compound; case; functional; shortest Br–Cd bond length, q = +1 [Å]; Br off-site displacement, q = +1 [Å]
CdTe; Br replacing Te (Br_Te); DD-RSH-CAM; 2.90; 0.02